According to ωB97M-V//ωB97X-D3(BJ), electron-impact production of H⁺ from gaseous NbH with neutral Nb and 2 free electrons in the final state (remark: not checked against measurements) has a thermodynamic threshold energy at 0 K of 16.12 eV.
According to a mean-field microkinetic model on r2SCAN+rVV10//rev-vdW-DF2 (worse than guessing on published processes), Ru thermal ALD on Ru(0001) with Ru(PF₃)₅ as the precursor and NH₃ as the co-reactant (doses: 10 Pa for 2 s then 100 Pa for 10 s, with 5 s purges) (remark: this model missed its lab check; no growth of Ru; that may be false, as this functional puts deposition too far uphill) has a net GPC (Ru, 100 °C) of 0.00 atoms/nm², a net GPC (Ru, 200 °C) of 0.00 atoms/nm², a net GPC (Ru, 300 °C) of 0.00 atoms/nm² and a net GPC (Ru, 400 °C) of 0.00 atoms/nm².
According to r2SCAN-D4//PBE0-D3(BJ), the gas-phase reaction SiH3(NHEt) → SiH3(NH2) + C2H4 (remark: not checked against measurements) has a heat of reaction at 298 K (ΔH, negative if exothermic) of 70.8 kJ mol⁻¹.
At the PBE0-D3(BJ) level, gaseous TiCp2(NEt2)2 shows a smallest Ti-C interatomic distance, central atom to ligand of 2.426 Å, a longest Ti–C distance from central atom to ligand of 2.498 Å, a Ti-N internuclear separation (center-ligand) of 1.979 Å, an IAO net atomic charge on the central titanium atom of 1.27 e and an atoms-in-molecules (AIM) charge of the central Ti atom of 1.96 e.
According to harmonic transition-state theory on r2SCAN+rVV10//rev-vdW-DF2, surface dissociation of OH* to H* + O* on Mo(110) precovered by oxygen (8.0 atoms nm⁻²) (in-plane cell area 1.12 nm²) (remark: the same calculation in rev-vdW-DF2 missed its lab check on clean surfaces' barriers; the layer rearranges into a higher form than its reference, and a lower one may exist) has a 200 °C forward rate constant, log10(k/s⁻¹) of 1.5, a 300 °C forward rate constant, log10(k/s⁻¹) of 3.5, a 400 °C forward rate constant, log10(k/s⁻¹) of 5.0 and a log10 of the backward rate constant in site⁻¹ s⁻¹ at 300 °C and unit coverages of -2.8.
At the rev-vdW-DF2//r2SCAN+rVV10 level, the reaction O-H* + HfCl4 → O-HfCl3* + HCl at a full inhibitor layer of iodoethane (bound by EtI → C2H5* + I*; 1.7 per nm²), less one molecule per cell, on amorphous HfO₂ with 6.7 OH/nm² (A = 1.19 nm² per cell) (remark: not checked against measurements; one patch of a glass that a learned potential made) shows a TS energy relative to separated reactants of -0.67 eV, a transition-state energy relative to the adsorbed state of 1.39 eV, an E_TS(inhibited) − E_TS(uninhibited), each at its best site of 0.65 eV, a reaction energy before product desorption, relative to the separated reactants of -1.28 eV and an E(separated products) − E(separated reactants) of -0.73 eV.
At the r2SCAN-D4//rev-vdW-DF2 level, solid Ir(C15H27Si)(C6H10) (C15H27Si has SMILES Cc1c(C)c([Si](C)(C)C(C)(C)C)[c-](C)c1C, C6H10 has SMILES C=C(C)C(=C)C) (hypothetical P-1 molecular crystal with 2 formula units in the primitive cell, packing taken from the Rh analog) (remark: the same calculation in rev-vdW-DF2 missed its lab check on differences between like compounds) shows a static energy of sublimation ΔE_sub, phonons and molecular vibrations excluded of 113.9 kJ mol⁻¹, a ΔH_sub(298 K) estimated as ΔE_static − 2RT of 108.9 kJ mol⁻¹ and a D4 term of the sublimation energy excluding zero-point and thermal effects of 81.5 kJ mol⁻¹.
At the optB88-vdW//rev-vdW-DF2 level, the reaction AlCpI* → Al(Cp)* + I* on Al/Sc-terminated Al3Sc(111) (remark: this method puts whole depositions too far uphill) shows a ΔE_rxn (species adsorbed separately) of -0.14 eV.
According to r2SCAN with HSE06 band edges, a Ni atom occupying an Y lattice site in Al₃YN₄ (Cm) (atomically ordered alloy, each species in equilibrium with its pure elemental phase) (remark: not checked against measurements) has a formation energy with the Fermi level at midgap of 3.25 eV and a ground-state defect charge for E_F − E_V = E_g/2 of 0.00 e.
At the ωB97M-V//r2SCAN+rVV10 level, the reaction O-TaCl4* + GeH4 → O-TaHCl3* + GeH3Cl (ligand swap with a co-reactant; following O-H* + TaCl5 → O-TaCl4* + HCl; the grafted Ta is bonded to one O and one OH of the surface) on hydroxylated α-cristobalite SiO₂(101) with 4.9 single silanols per nm² (A = 1.63 nm² per surface cell) (remark: not checked against measurements) shows an adsorption energy before reaction (negative if bound) of -0.31 eV, an E(separated products) − E(separated reactants) of 0.83 eV, a reaction energy ΔE, separated reactants → separated products, at the most favorable site found of 0.67 eV, an energy change from separated reactants to products still adsorbed on the surface of 0.32 eV and a desorption energy of the gaseous product of 0.51 eV.
According to ωB97X-D3(BJ), gaseous Nb(NH2)5⁻ (doublet, anion of: pentaamidoniobium) has a zero-point energy correction of 3.332 eV.
At the r²SCAN level, a C atom occupying an O lattice site in rhombohedral barium titanate shows a nearest-neighbour C–O distance, charge state +6 of 1.29 Å, a C dopant offset from the lattice site at q = +6 of 2.55 Å, a nearest-neighbour C–O distance, charge state +4 of 1.28 Å, a C dopant offset from the lattice site at q = +4 of 0.96 Å, a nearest-neighbour C–Ti distance, charge state -2 of 1.89 Å and a C dopant offset from the lattice site at q = -2 of 0.04 Å.
According to optB88-vdW//rev-vdW-DF2, the reaction C2H5* → CH3CH* + H* on Si-terminated CoSi2(111) (remark: not checked against measurements) has a ΔE_rxn (species adsorbed separately) of 0.38 eV.
According to ωB97M-V//r2SCAN+rVV10, the reaction Al* + 3 F* + 2 Al(CH3)3(g) → 3 AlF(CH3)2(g) at the added Al atom (originally bonded to 5 F) on α-AlF₃(01-12) plus one AlF₃ unit (surface area of 1.92 nm² per cell) (remark: r2SCAN+rVV10 missed its lab check on which materials etch) has a ΔE_rxn per atom removed (overall reaction) of 2.76 eV.
According to unimolecular rate theory on ωB97M(2)//PBE0-D3(BJ), gaseous cyclo[C(O)CH2CHCHCHCHCHCH] (10 Pa diluted in 100 Pa N₂) (remark: the same calculation in ωB97M-V missed its lab check on main-group rates; faster routes may be missing; a species has a lower, rearranged form) has a log10 of the upper limit to the total single-step unimolecular decomposition rate in s⁻¹ at 100 °C of -35.5, a log10 of the upper limit to the total single-step unimolecular decomposition rate in s⁻¹ at 200 °C of -24.5, a log10 of the upper limit to the total single-step unimolecular decomposition rate in s⁻¹ at 300 °C of -17.3, a log10 of the upper limit to the total single-step unimolecular decomposition rate in s⁻¹ at 400 °C of -12.2 and a temperature for an upper-limit total one-step unimolecular decomposition rate of 0.01 s⁻¹ of 770 °C.
According to HSE06 on r2SCAN geometries, an extra Ba atom in organosilicate glass (SiCOH), CH₂ bridge fraction 25% (defect charge +2, ensemble average over cells) (remark: not checked against measurements; the glass is a bond-switching model) has a barrier to diffuse 10 Å from its lowest-energy site of 1.55 eV.
According to r2SCAN+rVV10, the etch step (*Ge)GeF3 + H2O(g) → *GeH + GeF3(OH)(g) (H2O breaking the last Ge-Ge back bond; once the site has reacted with 2 HF) on H/Ge(100)-(2×1) with H-Ge-Ge-H dimers (simulation cell of 1.28 nm²) has a Ge-O distance at the transition state (a bond that the reaction forms) of 1.89 Å, a Ge-H distance at the transition state (a bond that the reaction forms) of 1.79 Å, a scissile O–H bond length in the transition structure of 1.36 Å, a TS bond distance of the Ge–Ge bond cleaved in the reaction of 2.86 Å and a lower bound on the magnitude of the TS imaginary frequency of 1259 cm^-1.
At the PBEsol (partly with r2SCAN force constants) + T-matrix level, substitutional C in Si (silicon) (uncharged) (remark: not checked against measurements) shows a ν_res for phonon scattering of 6.5 THz.
According to r2SCAN + a Boltzmann size-effect model, hexagonal rhenium diboride (single-crystalline, (10-11) top surface, in-plane current with I ⟂ [-12-10], specularity parameter p = 0 at all surfaces) (remark: not checked against measurements; its bulk resistivity comes from a calculation that missed its lab check) has a square-wire resistivity at 295 K and 5 nm linewidth of 14.3 uOhm cm, a square-wire resistivity at 295 K and 10 nm linewidth of 9.06 uOhm cm and a square-wire resistivity at 295 K and 20 nm linewidth of 6.39 uOhm cm.
At the HSE06 (relaxed in HSE06) level, a substitutional fluorine impurity (F_O) in amorphous InGaZnO₄ prepared by melt quenching at 3 K/ps (where the host O had bonds of 1.99 Å to Zn and 2.03 and 2.05 Å to In, Fermi level at the bottom of the conduction band, with respect to 1/2 F₂ and 1/2 O₂) (remark: a learned potential made the glass; not checked against measurements; one site in one model) shows a defect formation energy, q = +1 of -1.00 eV.
According to scalar-relativistic r2SCAN, an isolated system of one neutral manganese atom and one neutral copper atom (lowest unrestricted SCF solution located) has a ⟨S²⟩ at 0.6 Å of 2.03, a ⟨S²⟩ at 0.7 Å of 2.02, a ⟨S²⟩ at 0.8 Å of 2.02, a ⟨S²⟩ at 0.9 Å of 2.02, a ⟨S²⟩ at 1 Å of 2.05 and a ⟨S²⟩ at 1.1 Å of 2.06.
According to LAK + Boltzmann transport with a constant mean free path, Pt₂YSi₂ (I4/mmm) (after r2SCAN structural relaxation) (remark: the same calculation in r2SCAN missed its lab check) has an ordinary Hall coefficient R_0 at 295 K in a weak field parallel to a (negative for electron-like carriers) of 1.67 ×10⁻¹⁰ m³/C, an ordinary Hall resistivity per unit field ρ_H/B at 295 K for weak B along c (negative for electron-like conduction) of -0.112 ×10⁻¹⁰ m³/C and a direction-averaged ordinary low-field Hall coefficient R_H at 295 K (negative for electrons) of 1.08 ×10⁻¹⁰ m³/C.
At the r2SCAN-D4/SMD//B3LYP-D4 with 12 explicit outer waters level, the aqueous half-reaction [SnCl(OH)3(H2O)2] + 2 H⁺ + 2 e⁻ ⇌ [SnCl(OH)(H2O)2] + 2 H2O (remark: the method's mean absolute error on like measurements is 0.30 V) shows a standard electrode potential vs SHE of 0.01 V.
According to r2SCAN on HSE06 geometries, a vacancy of N in wurtzite AlN (P63mc) (charge +2, spin 1/2, about C3v symmetry, nucleus: N with 4 Al at 1.82 to 1.93 Å, 3.17 Å from the atom with the most spin, mean of 3 alike) (remark: in a test radical the isotropic part was over 25% off the all-electron value) has an isotropic part of the nitrogen-14 hyperfine tensor of 2.83 MHz and a ¹⁴N anisotropic hyperfine constant b (A∥ = a + 2b) of 1.03 MHz.